{"formula": "BaRhZn2(11-20) surface", "sg": "R3m", "case": "thickness t = 4.4 Å", "xc": "PET-OMat-S (machine-learned potential)", "surface energy [J/m²]": 0.59}
{"formula": "CaPb4S5(0 1 0) surface", "sg": "Immm", "case": "thickness t = 8.8 Å", "xc": "LAK", "theoretical smallest direct gap [eV]": 1.740}
{"formula": "ordered Sn0.375Si0.125Ge0.5", "sg": "Amm2", "case": "neutral Si-on-Ge antisite (Si_Ge) (site 2 of 3), supercell size: 32 atoms, reference: pure elements", "xc": "DFT-HSE06", "remark": "doubtful: it includes the strain energy of another functional's geometry", "formation energy [eV]": 0.11}
{"formula": "ordered Hf0.5Zr0.5Ag(1 1 0) surface", "sg": "P4mm", "case": "thickness t = 12.1 Å", "xc": "r2SCAN+SOC", "remark": "doubtful: it includes the strain energy of another functional's geometry", "surface energy [J/m²]": 1.68}